Calculated properties

Ba3ZnP2Te (P4/mmm)
functional: HSE06@PBE
calculated band gap: 0.89 eV

ordered AlP₀.₅As₀.₅ (R3m), +2% (0001) biaxial strain
functional: r2SCAN meta-GGA
calculated band gap: 1.73 eV

CdMg₃Sn₂O₈ (Imm2), [010], [100] shear strain component = +1.5%
functional: GGA-PBEsol
calculated band gap: 2.02 eV

InBN₂ (R3m)
functional: GGA-PBEsol
calculated band gap: 0.82 eV

As₃Se₂S (P3̄m1), P = 15 GPa
functional: DFT-LDA
calculated band gap: 0.00 eV

Li₂P₃ (C2/m), P = 3 GPa
functional: HSE06 hybrid DFT
remark: doubtful: the step to a band edge, which was taken from another method's bands, may not hold here
calculated band gap: 1.46 eV

KScHf₂O₆ (Amm2)
functional: HSE06 hybrid DFT
calculated band gap: 5.22 eV

CdI2-type magnesium iodide, -0.8% (0001) biaxial strain
functional: DFT-LDA
calculated band gap: 3.38 eV

Ti₂P₄S (P6̄m2)
functional: GGA-PBEsol
calculated band gap: 0.00 eV

W₅Co₃Pt₂ (P4/mmm), [001], [100] shear strain component = +3%
functional: DFT-LDA
calculated band gap: 0.00 eV

ScIn₂YN₄ (P3m1), +3% (112̄0) biaxial strain
functional: LDA (VWN)
calculated band gap: 0.65 eV

Al₃Te₄ (Fd3̄m)
functional: GGA-PBE
calculated band gap: 0.00 eV

Hf₃SeS₅, ultrathin sheet
functional: MS2
calculated band gap: 1.29 eV

La₂YTiO₆ (P3m1)
functional: GGA-PBEsol
calculated band gap: 0.00 eV

ordered Cd₀.₅Zn₀.₅O (P3m1)
functional: HSE06 hybrid DFT
calculated band gap: 1.45 eV

MgZn₅O₆ (P3m1)
functional: DFT-LDA
calculated band gap: 0.92 eV

InB₃N₂P₂ (Cm), cell parameters taken from GaB₃N₂P₂
functional: GFN1-xTB (tight binding)
calculated band gap: 0.16 eV

AlN (aluminum nitride), -2% (0001) biaxial strain
functional: GW (G₀W₀@LDA)
calculated band gap: 6.05 eV
observed: unstrained AlN (2H, P63mc): band gap 6.2 eV (direct)

ordered Hf₀.₂₅Ti₀.₇₅O₂ (C222), P = 8 GPa
functional: GGA-PBEsol
calculated band gap: 2.20 eV

skutterudite iridium triantimonide, ε = -2.4% along [111], all other strain components zero
functional: AM05
calculated band gap: 0.25 eV

ordered Sn₀.₅Ge₀.₅Se, ultrathin sheet, uniaxial ΔL/L0 = +1.6% along the in-plane direction orthogonal to a shortest lattice vector
functional: HSE06 hybrid DFT
remark: doubtful: the k-points may have missed a band edge, or a crossing of bands
calculated band gap: 1.24 eV

TeMoSe₆ (P4/mmm), P = 5 GPa
functional: GGA-PBEsol
calculated band gap: 0.00 eV

Be₂Mo (Fd3̄m), P = 9 GPa
functional: GGA-PBE
calculated band gap: 0.00 eV

Au₂I₃ (R3̄c), P = 8 GPa
functional: r2SCAN+D3(BJ)
calculated band gap: 0.00 eV